Q: What does r2SCAN+rVV10 give for InSn2Bi [Fm-3m] (remark: elastically unstable)?
A: The C11 is 39.0 GPa, the C12 is 56.9 GPa and the C44 is 14.8 GPa.

Task: estimate the r2SCAN meta-GGA result for Sc3Mg2Ni3 [P6_3/mcm].
Answer: occupation n_3d per Sc atom 1.9, centre of gravity of the occupied Sc 3d states with respect to the Fermi energy -1.71 eV, occupation n_3d per Ni atom 9.0 and centre of gravity of the occupied Ni 3d states with respect to the Fermi energy -1.89 eV

Task: estimate the r2SCAN meta-GGA result for FeCo4Al5 [P4/mmm].
Answer: Co–Al nearest-neighbor distance 2.45 Å and Fe–Al nearest-neighbor distance 2.56 Å

Q: What does r2SCAN meta-GGA give for Zr3Pt2Ga4 [C2/m]?
A: The CIELAB lightness L* is 77, the color coordinate a* is 1, the b* coordinate in CIELAB colour space is 0.00 and the metric chroma C*ab is 1.